Calculated properties

FeNiSeTe in Pmm2 | rev-vdW-DF2 | formation energy: -0.2 eV/atom
Al<sub>3</sub>GaNi<sub>3</sub>Fe in P4mm | SCAN | density of states N(E) averaged over approximately E<sub>F</sub> ± 0.2 eV: 0.538 states/eV per atom